First-principles data

r²SCAN gives a Zn atom (bonded to 4 O; 2.85 Å from the defect) at interstitial H (charge -1; as H on metal; nearest metals In at 1.7 Å, Zn at 2.8 Å, Ga at 3.6 Å and Ga at 3.8 Å) in amorphous InGaZnO4 of low density (4.75 g/cm³) (remark: such values missed their lab check; a learned potential made the glass; usually not the lowest form at this charge; the sign means little, as η is near 1) a zinc-67 quadrupolar coupling C_Q of 11.3 MHz and an electric field gradient asymmetry parameter of 0.92.